non-crystalline InGaZnO4 formed by cooling at 270 kelvin per picosecond, O atom (of a hydroxyl; neighbours Zn at 2.04 Å (which has 5 O), In at 2.22 Å (6 O); H at 0.972 Å; 0.97 Å from the defect) at interstitial H (charge +1; as a hydroxyl; nearest metals Zn at 2.5 Å, Ga at 2.6 Å, In at 2.6 Å, Zn at 2.9 Å and In at 3.1 Å) by LAK with a full core hole on r2SCAN geometries (remark: such values missed their lab check; a learned potential made the glass) => defect-induced shift of the same atom's O K-edge onset 1.27 eV, O K-edge absorption centroid shift relative to the same atom without the defect 0.86 eV
supported Al_4 cluster on bare RuO2(110), unreacted with the surface by DFT (PBEsol) (remark: the same calculation in r2SCAN+rVV10 missed its lab check; a larger cell may hold a lower, longer shape; rests on an intact structure that is metastable against reacting with the surface; the slab's magnetism may be an artefact) => ΔE(upright or heaped − flat-lying) 1.02 eV
β-molybdenum disilicide, Mn(i), in the growth that favours it most, with chemical potentials relative to the elements of -0.47 eV for Mn by r2SCAN with HSE06 band edges (remark: an unsure finite-size correction; a lower state may be missing; not checked against measurements) => charge-state -1 formation energy (EF at the VB maximum) 5.28 eV, charge-state -2 formation energy (EF at the VB maximum) 5.63 eV, charge-state -3 formation energy (EF at the VB maximum) 6.20 eV, defect formation enthalpy with the Fermi energy at midgap 5.01 eV
alpha-quartz SiO2 (P3221), P on O's site, charge +1, C1 symmetry, atom: the defect's P, with 2 Si as neighbours by HSE06 at r2SCAN's lattice (remark: the ground state's spin is unsure) => largest wavenumber from the one-atom partial Hessian (rest of the lattice frozen) 432 cm-1
CaMgSi2O6 with an amorphous structure, one triplet O2 molecule by transition-state theory on PBE0-D3(BJ) on r2SCAN+rVV10 geometries (remark: not checked against measurements; a learned potential made the glass; the search can miss sites where the gas takes an electron or reacts; uncertain by an order of magnitude or more; a real film may be far more permeable; in some cells a lower path may be missing, or what the saddle joins is unconfirmed, or one of the path's saddles is unconfirmed, so the barrier may be too low, or the top is approximate, as no saddle converged) => median log10 gas permeability over 5 cells (mol·m⁻¹·s⁻¹·Pa⁻¹, dilute limit, 25 °C) -47.7, median log10 gas permeability over 5 cells (mol·m⁻¹·s⁻¹·Pa⁻¹, dilute limit, 200 °C) -35.7, median log10 gas permeability over 5 cells (mol·m⁻¹·s⁻¹·Pa⁻¹, dilute limit, 400 °C) -29.6, median log10 gas permeability over 5 cells (mol·m⁻¹·s⁻¹·Pa⁻¹, dilute limit, 900 °C) -23.3
V_O with added H near the a-ZrO2/a-Al2O3 interface, 5.2 Å into the amorphous Al2O3 from interface 1 by HISS (remark: one site in one model; a metastable level in HSE06; the glass itself may hold the carrier; the passivant doesn't stay bonded at the defect; includes a wider rearrangement of the stack; the same calculation in HSE06 missed its lab check) => defect level (+2/+1) above EV of a-ZrO2 0.98 eV
SiH2I2 adsorption complex on clean Ti(0001), coverage 0.84 per nm², reacted: split into SiH (on Ti), H (on Ti) and 2 × I (on Ti), 1 Si-H and 2 I-Si bonds opened by r2SCAN+rVV10 (remark: the slab's magnetism is unchecked; the slab's magnetism is probably much exaggerated; some Bader basins are ill defined) => net Bader charge of the original adsorbate species -3.20 e
Ge on Si's site near the interface of HfO2/SiO2 on Si(001), 0.2 Å into the amorphous HfO2 from interface 2, the first interface of SiO2 with HfO2, at a site bonded to 4 O, Fermi level at the VBM of Si, against Ge and Si by DFT (r2SCAN) (remark: one site in one model; not checked against measurements) => formation energy (q = 0) 3.81 eV